DFT results

At the HSE06+rVV10 on r2SCAN+rVV10 geometries level, one Nb atom on free-standing monolayer 1H-MoS2 with O in place of both S atoms of one column (remark: not checked against measurements; a trap on the path costs more to leave) shows an activation energy for penetration of the sheet from the site where it lands of 1.60 eV.
According to HSE06 on r2SCAN geometries, an O atom (bonded to 1 In and 3 Zn; 2.98 Å from the defect) at an O vacancy (charge +2; the missing O was bonded to 1 In and 3 Zn; nearest metals Zn at 2.1 Å, Zn at 2.1 Å, In at 2.5 Å, Zn at 2.8 Å and In at 3.3 Å) in amorphous In-Zn oxide (In:Zn = 1:3) (remark: such values missed their lab check; a learned potential made the glass) has a ¹⁷O quadrupole coupling constant (C_Q) of -2.22 MHz.
At the r2SCAN on r2SCAN+rVV10 geometries level, a freestanding rutile-type TiO$_2$ (P42/mnm) nanosheet with (110) faces and a thickness of 6 cation layers (La,F co-doped 2×1 cell, 1 La on Ti and 1 F on O per 38 Å² cell, bare, dopants in the middle layers) (remark: not checked against measurements) shows a solution energy (taking up hexagonal La2O3 and HF and giving off rutile TiO2 and H2O) of 1.126 eV per La and a magnitude of the doping-induced change in the vacuum-level step of 1.57 eV.
At the HSE06 level, antimony on the tin site adjacent to zinc on the tin site (Sb$_\text{Sn}$–Zn$_\text{Sn}$) in tetragonal rutile SnO$_2$ (charge +1, spin 1, about C1 symmetry, nucleus: Sn with 6 O at 2.03 to 2.08 Å, 4.68 Å from the atom with the most spin) (remark: the isotropic part lacks core polarization) shows an isotropic ¹¹⁹Sn hyperfine coupling constant A$_{iso}$ of 12.7 MHz and a ¹¹⁹Sn dipolar hyperfine coupling T (A∥ = a$_{iso}$ + 2T) of 0.20 MHz.
According to RPBE, Zr impurity at the (11$\bar{2}$2) symmetric tilt boundary with [1$\bar{1}$00] tilt axis in hexagonal close-packed Ru (one solute per 0.95 nm² of boundary area) (remark: the same calculation in r2SCAN missed its lab check) has a solute segregation energy to the lowest-energy site from a substitutional site in bulk Ru (negative if bound) of -0.55 eV.
At the LAK on r2SCAN geometries level, an O atom (bonded to 1 In and 3 Ga; 3.91 Å from the defect) at interstitial H (charge -1; as H on metal; nearest metals In at 1.8 Å, Ga at 1.9 Å, Ga at 2.6 Å, In at 2.7 Å and Ga at 3.2 Å) in In-Ga-O in the amorphous phase (In:Ga at. ratio 1:2) (remark: such values missed their lab check; a learned potential made the glass; usually not the lowest form at this charge) shows a ¹⁷O quadrupole coupling constant (C_Q) of 1.39 MHz.
At the r2SCAN level, silver on the zinc site adjacent to aluminum on the zinc site (Ag$_\text{Zn}$–Al$_\text{Zn}$) in wurtzite ZnO (charge 0, C1 symmetry, local vibrational mode: the 6th highest of 8, in a phonon gap) shows a vibration angle of the defect's Al atom with respect to the c-axis of 78 °.
According to r2SCAN+rVV10//rev-vdW-DF2, the reaction Si2H6* → SiH3SiH2* + H* on Si-terminated tetragonal WSi2(112) precovered with 9.6 CO per nm² (1.24 nm² cell) (remark: the same calculation in rev-vdW-DF2 missed its lab check on clean surfaces' barriers; the layer has a lower arrangement that the search missed; the surface itself rearranges; counts from the reactant's rearranged layer; the search may have missed a lower arrangement of the layer; may include a further rebuilding of the surface; the layer is metastable; the top lies below the separated reactants or products) has an E$_{TS}$ − E(gas-phase reactant) of 0.64 eV and a change in apparent activation energy relative to the clean surface, both measured from the gas phase of 0.72 eV.